DFT results

When HfSn3S7Se [P3m1] is calculated with rVV10, the volume is 23.8 Å³ per atom.
We ran PBEsol on Cs₃OI [Pm3̄m] and found that its volume is 39.2 Å³ per atom.
We ran PET-OMAD-S (machine-learned potential) on Ga₃AlPBi₃ [Pmm2] and found that its volume is 28.4 Å³ per atom.
We ran mBEEF on CuZrBa [P4/nmm] and found that its volume is 27.9 Å³ per atom.
When NaKSb₂O₄ [C2] is calculated with MACE-MPA-0 (machine-learned potential), the volume is 19.0 Å³ per atom.
When NiCoZrSi₂ [I4̄m2] (+1% uniaxial strain parallel to [001]) is calculated with AM05, the volume is 13.2 Å³ per atom.
When Zr₃La [P6̄m2] is calculated with r²SCAN, the volume is 25.9 Å³ per atom.
We ran r²SCAN on Ag₂Sr₂PAs [P6̄m2] (at a pressure of 3 GPa) and found that its volume is 23.0 Å³ per atom.
We ran BEEF-vdW on WZrS2Se2 [P3m1] (+1.6% biaxial strain in the (0001) plane) and found that its volume is 23.8 Å³ per atom.
When AlLu₃ [Pm3̄m] is calculated with PET-OMAD-S (machine-learned potential), the volume is 23.9 Å³ per atom.
We ran WC on Hf₂GeN [P6₃/mmc] and found that its volume is 15.0 Å³ per atom.
When Cu₂Ni₃La [P6/mmm] (under biaxial strain of +1.2% in the (0001) plane) is calculated with PET-OMat-S (machine-learned potential), the volume is 15.0 Å³ per atom.